Calculated properties

TaWMo₂ [Fm3̄m] / PBEsol (remark: doubtful) / average Fermi velocity 7.348 10⁵ m/s
HfNiSi [F-43m] / PBEsol / K_0 168 GPa
L11 PtCu [R-3m], +3% biaxial strain in the (0001) plane, other dimensions held / PBE / average Fermi velocity 6.380 10⁵ m/s / elastic strain energy 30.93 meV/atom
SrGaGeH [P3m1] / PBEsol / Debye temperature Θ_D from the average sound velocity 356.0 K